Computed values

When CoPS in Pmn21 (-2% uniaxial strain along [100]) is calculated with MS-PBEl, the computed smallest direct gap is 1.166 eV.
We ran PET-OMat-S (machine-learned potential) on BeZnS2 in P-4m2 (+3% [001] uniaxial strain) and found that its volume is 17.4 Å³ per atom.
When Cs4Rb2OTe2 in C2/m is calculated with GGA-PBEsol, the transverse speed of sound in a polycrystal is 1.318 km/s and the elastic Debye temperature is 128.6 K.
We ran GGA-PBEsol on MgBe2Se3 in Cc and found that its volume is 19.6 Å³ per atom.